dissociative ionization of gaseous N2H into N2 + H⁺ + 2 e⁻ by electron impact, parent molecule: diazenyl radical
functional: ωB97M-V//ωB97X-D3(BJ)
remark: not checked against measurements; the neutral has a lower form
thermochemical reaction threshold ΔE(0 K): 13.16 eV

clean β-Si3N4(0001) surface, surface N atom (bonded to 2 Si; 0.2 Å below the surface's top heavy atom; one of 9 alike)
functional: r2SCAN ΔSCF on r2SCAN+rVV10 geometries
remark: its lab check passed, but had no case like this; the surface is metastable, as it has a lower form
N 1s binding energy (referenced to the vacuum level, calibrated to one measured line): 401.74 eV
nitrogen 1s core-electron binding energy shift (ΔCEBE) from the same level in the substrate: -0.90 eV
initial-state contribution to the substrate-referenced nitrogen 1s binding-energy shift: -0.76 eV
final-state contribution to the N 1s core-level shift relative to the substrate peak: -0.14 eV

H2(ads) → 2 H(ads) on Mo(110) with 8.9 preadsorbed Cl atoms per nm², 1.12 nm² cell
functional: r2SCAN+rVV10//rev-vdW-DF2
remark: not checked against measurements; the layer rearranges into a higher form than its reference, and a lower one may exist
reaction energy for separately adsorbed reactants and products: -0.59 eV

pristine TiN(100), reaction SiMe3(NMe2) → C5H14NSi* + H* (by C-H scission, on the surface's metal atoms; SiMe3(NMe2) = (dimethylamino)trimethylsilane), 1.16 nm² cell
functional: rev-vdW-DF2//r2SCAN+rVV10
remark: r2SCAN+rVV10 missed its lab check on barriers
activation barrier relative to the adsorbed state: 1.55 eV
TS energy relative to separated reactants: 0.57 eV

gas-phase reaction SeH(hmds) → Se + SiMe3(NHSiMe3), hmds: bis(trimethylsilyl)amido
functional: ωB97M-V//PBE0-D3(BJ)
remark: not checked against measurements
reaction enthalpy at 298 K: 102.9 kJ/mol
Gibbs free energy of reaction at 298 K and 1 bar: 63 kJ/mol
Gibbs free energy of reaction at 500 K and 1 bar: 35 kJ/mol
Gibbs free energy of reaction at 700 K and 1 bar: 8 kJ/mol

gaseous Ta(SH), name: (sulfanyl)tantalum
functional: r2SCAN-D4//ωB97X-D3(BJ)
remark: a ground state's spin is unsure
electronic energy difference E(quintet) − E(triplet): 0.00 eV

the reaction Al(C2H5)2Cl* → Al(C2H5)Cl* + C2H5* on Al/Sc-terminated Al3Sc(111)
functional: harmonic transition-state theory on r2SCAN+rVV10//rev-vdW-DF2
remark: the same calculation in rev-vdW-DF2 missed its lab check on barriers
log10 of the forward rate constant in s⁻¹ at 200 °C: 7.3
log10 of the forward rate constant in s⁻¹ at 300 °C: 8.1
log10 of the forward rate constant in s⁻¹ at 400 °C: 8.8
log10 of the reverse reaction rate per site in s⁻¹ at unit coverages and 300 °C: 6.8
reactive sticking coefficient at 300 °C (log10): 0.0

a-Ta2O5 with an OH site density of 4.7 sites/nm², reaction [C6H5N]H* + HfCl4 → [C6H5N]HfCl3* + HCl at a full inhibitor layer of aniline (bound by aniline + OH* → C6H6N* + H2O; 3.9 per nm²), 1.27 nm² cell, gas at 10 Pa
functional: transition-state theory on optB88-vdW//r2SCAN+rVV10
remark: not checked against measurements; one patch of a glass that a learned potential made; the slab has a lower form; with estimated vibrations
lg(r_net / s⁻¹) per site, competing pathways excluded, T = 150 °C: -15.2
lg(r_net / s⁻¹) per site, competing pathways excluded, T = 250 °C: -12.4
lg(r_net / s⁻¹) per site, competing pathways excluded, T = 350 °C: -10.4

Re (single atom) / free-standing pristine 1L 1T-ZrS2
functional: RPBE on r2SCAN+rVV10 geometries
remark: the same calculation in r2SCAN+rVV10 missed its lab check; may not be converged; a second code binds it more weakly
E_b at the lowest-energy site, relative to the free atom (positive = bound): 3.85 eV
saddle-point energy for permeation relative to the free atom: -2.34 eV

fluorinated α-Al2O3(0001), with 15.3 F per nm², ligand transfer F* + Si(CH3)3(NMe2) → NMe2* + SiF(CH3)3, which hands NMe2 to a top Al atom (originally bonded to 3 O and 3 F), 1.37 nm² cell
functional: r2SCAN+rVV10
remark: not checked against measurements
adsorption energy before reaction (negative if bound): -0.49 eV
reaction energy from the separated reactants to the separated products, in the surface's lowest form found: 0.89 eV

amorphous Ga-Zn oxide (Ga:Zn = 1:1), Ga atom (bonded to 4 O; 3.97 Å from the defect) at an O vacancy holding two H (charge +2; as one H on metal and a hydroxyl; the missing O was bonded to 2 Ga and 1 Zn; nearest metals Ga at 1.7 Å, Ga at 2.1 Å, Zn at 2.2 Å, Zn at 3.3 Å and Zn at 3.5 Å)
functional: HSE06 on r2SCAN geometries
remark: such values missed their lab check; a learned potential made the glass
⁷¹Ga QCC (C_Q): 15.2 MHz

gaseous Ru(chd)(CO), name: carbonyl(1,3-cyclohexadiene)ruthenium
functional: binary-encounter-Bethe (BEB) theory on Hartree-Fock orbitals with an ωB97M-V threshold
remark: not checked against measurements; Hartree-Fock's electronic state may differ from DFT's
maximum total EI cross section: 22.7 Å²
electron ionization (EI) cross-section peak energy: 76 eV